DFT results

1. jadeite (NaAlSi2O6) [C2/c], neutral Na vacancy, 40-atom cell: DFT-PBE net spin magnetization integrated over the cell 1 μB, highest spin moment of any atom 0.126 μB
2. trigonal ordered In0.75Ga0.25Se0.5S0.5 [P3m1], P replacing S (P_S) (site 2 of 2), 1 of 8 replaced: r²SCAN+rVV10 (remark: doubtful: the moment doesn't fit the electron count, so bands are partly filled on this k-mesh) net spin magnetization integrated over the cell 0.556 μB, highest spin moment of any atom 0.088 μB